Within r²SCAN+U, triclinic Lu2Cu(SO4)2(TeO3)2 (P-1, triclinic) is found to have an average QTAIM atomic volume of Lu of 11.8 Å³, an average QTAIM atomic volume of Cu of 9.0 Å³, an average QTAIM atomic volume of Te of 19.9 Å³, an average QTAIM atomic volume of S of 3.5 Å³ and an average QTAIM atomic volume of O of 15.3 Å³.
Within r²SCAN, monoclinic Be3(PO4)2 (C2/c, monoclinic) is found to have an average QTAIM atomic volume of Be of 1.4 Å³, an average QTAIM atomic volume of P of 2.7 Å³ and an average QTAIM atomic volume of O of 14.5 Å³.
Ba4Si2Te5Se3 (P1) was studied in r²SCAN+rVV10, where its average QTAIM atomic volume of Ba equals 28.4 Å³, its average QTAIM atomic volume of Si equals 12.2 Å³, its average QTAIM atomic volume of Te equals 46.8 Å³ and its average QTAIM atomic volume of Se equals 35.8 Å³.
Within r²SCAN+U, monoclinic TiNbO4 (Cm, monoclinic) is found to have an average QTAIM atomic volume of Ti of 7.3 Å³, an average QTAIM atomic volume of Nb of 9.7 Å³ and an average QTAIM atomic volume of O of 12.6 Å³.
Within r²SCAN, orthorhombic Ba4Pt3Zn (Pmm2, orthorhombic) is found to have an average QTAIM atomic volume of Ba of 29.3 Å³, an average QTAIM atomic volume of Pt of 34.5 Å³ and an average QTAIM atomic volume of Zn of 27.8 Å³.
Within r²SCAN+U, Na2AcPuO6 (P21/c) is found to have an average QTAIM atomic volume of Na of 8.6 Å³, an average QTAIM atomic volume of Ac of 22.6 Å³, an average QTAIM atomic volume of Pu of 13.0 Å³ and an average QTAIM atomic volume of O of 16.0 Å³.
Within r²SCAN, La4IrCu (P21/m) is found to have an average QTAIM atomic volume of La of 28.6 Å³, an average QTAIM atomic volume of Ir of 34.1 Å³ and an average QTAIM atomic volume of Cu of 29.8 Å³.
orthorhombic CaIrInSn (Cmc21, orthorhombic) was studied in r²SCAN, where its average QTAIM atomic volume of Ca equals 14.0 Å³, its average QTAIM atomic volume of Ir equals 27.1 Å³, its average QTAIM atomic volume of In equals 23.1 Å³ and its average QTAIM atomic volume of Sn equals 25.0 Å³.